Computed values

1. Ti2WSi6 (No. 21): r2SCAN real permittivity ε′ at 633 nm 14, optical dielectric constant (imaginary part, 633 nm) 14
2. Cu9S8 (No. 225): r2SCAN unscreened Drude plasma energy 3.23 eV, energy of the lowest plasmon mode 19.53 eV, plasmonic quality factor −ε1/ε2 at 633 nm 0.70, solar-weighted absorptance of an optically thick sample 41 %, daylight transmission at 10 nm thickness 70 %, mean ε2 over 800–2500 nm (interband only, no Drude term) 15
3. YZr6Sn4 (No. 166): r2SCAN E_f -0.57 eV/atom
4. Sr(N3)F (No. 11): r2SCAN 11 component of the elastic stiffness tensor in Voigt notation 58.4 GPa, 12 component of the elastic stiffness tensor in Voigt notation 30.3 GPa, 13 component of the elastic stiffness tensor in Voigt notation 27.8 GPa, 22 component of the elastic stiffness tensor in Voigt notation 87.6 GPa, 23 component of the elastic stiffness tensor in Voigt notation 35.7 GPa, 33 component of the elastic stiffness tensor in Voigt notation 53.9 GPa
5. TaFe5Pt6 (Cmmm): r2SCAN electron occupation of the 5d subshell per tantalum atom 3.9, occupied Ta 5d band center relative to the Fermi level -3.68 eV, electron occupation of the 3d subshell per iron atom 6.6, occupied Fe 3d band center relative to the Fermi level -3.22 eV, electron occupation of the 5d subshell per platinum atom 9.0, occupied Pt 5d band center relative to the Fermi level -4.08 eV
6. C3H2AgN3O2 (No. 14): r²SCAN+rVV10 average electron effective mass 3.50 m_0
7. CsRb2BAs2 (No. 15): r²SCAN+rVV10 electron occupation of the 5p subshell per cesium atom 6.0, occupied Cs 5p band centre relative to the VBM -9.11 eV, electron occupation of the 4p subshell per rubidium atom 6.0, occupied Rb 4p band centre relative to the VBM -11.78 eV, electron occupation of the 2p subshell per boron atom 2.5, electron occupation of the 4s subshell per arsenic atom 1.6
8. VO2 (vanadium dioxide) (No. 61): HSE06 magnitude of the largest V magnetic moment within atomic spheres 0.79 μB
9. ordered Rb0.5K2.5As (No. 156): r²SCAN+rVV10 effective mass of electrons in the (001) plane 0.19 m_0, c-axis electron effective mass 0.14 m_0
10. Ni2Rh2AsP (P4mm): r2SCAN volume-normalized absorption cross section of a small nanosphere in water (400–700 nm) 12 μm²/μm³, volume-normalized absorption cross section of a small nanosphere in water (700–1350 nm) 3.7 μm²/μm³
11. VWCrRh9 (No. 160): r2SCAN electron occupation of the 4d subshell per rhodium atom 8.2, occupied Rh 4d band center relative to the Fermi level -3.22 eV
12. CsPbCuF6 (Imma): r²SCAN shifted to the HSE06 gap refractive index along the a axis at 589 nm 2.29, refractive index along the b axis at 589 nm 1.88, n (E ∥ c, λ = 589 nm) 2.17
13. CuCrV4O12 (No. 5): r²SCAN+U site-projected magnetic moment of Cu -0.05 μB, site-projected magnetic moment of Cr 2.37 μB
14. Sc2ZrTe4 (No. 12): r²SCAN+rVV10 L* 64, a* (CIELAB colour) 0.00, yellowness (b*) -4, CIELAB chroma C* 4
15. Ca2InOsO6 (No. 14): r2SCAN 44 component of the elastic stiffness tensor in Voigt notation 83.5 GPa, 55 component of the elastic stiffness tensor in Voigt notation 64.6 GPa, 66 component of the elastic stiffness tensor in Voigt notation 81.2 GPa, 15 component of the elastic stiffness tensor in Voigt notation -2.8 GPa, 25 component of the elastic stiffness tensor in Voigt notation 4.5 GPa, 35 component of the elastic stiffness tensor in Voigt notation -4.6 GPa
16. Th2Fe17H3 (No. 166): r2SCAN distance between the nearest iron and hydrogen atoms 1.90 Å, shortest Fe–Fe bond length 2.40 Å, distance between the nearest thorium and hydrogen atoms 2.51 Å
17. Ho2Au2In (No. 127): r2SCAN (ρλ)_max (worst transport axis) 28.3 ×10⁻¹⁶ Ω m²
18. PtCuAu3 (C2/c): r2SCAN plasma frequency 6.48 eV, root-mean-square Fermi velocity 9.18 ×10⁵ m/s, ρλ 11.0 ×10⁻¹⁶ Ω m², plasma frequency along the direction where it is lowest 6.27 eV, maximum plasma energy ħω_p 6.88 eV, resistivity × MFP along the best axis 9.69 ×10⁻¹⁶ Ω m²
19. Cs2Ge4O9 (cesium tetragermanate) (No. 176): r2SCAN average electron effective mass 0.39 m_0
20. C4H18Cl4CoN8O4 (No. 14): r²SCAN+rVV10 average Bader volume per Co atom 10.1 Å³, average Bader volume per C atom 4.1 Å³, average Bader volume per O atom 16.2 Å³, average Bader volume per N atom 15.5 Å³, average Bader volume per H atom 2.5 Å³, average Bader volume per Cl atom 30.9 Å³
21. YAu2Zn2 (No. 139): r2SCAN interband imaginary permittivity ε″ at 3 eV 10, interband imaginary permittivity ε″ at 5 eV 5.9
22. ZrMn5Al7 (Cm): r2SCAN shortest Mn–Mn bond length 2.47 Å, distance between the nearest manganese and aluminum atoms 2.50 Å, distance between the nearest zirconium and aluminum atoms 2.88 Å
23. Ni3Ir2Zn (No. 2): r2SCAN saturation magnetic polarisation Js 0.41 T, Fermi-level spin polarization -27 %
24. La2NiGa3 (No. 8): r2SCAN electron occupation of the 4s subshell per gallium atom 1.1, occupied Ga 4s band center relative to the Fermi level -6.20 eV, electron occupation of the 4p subshell per gallium atom 2.1, occupied Ga 4p band center relative to the Fermi level -2.23 eV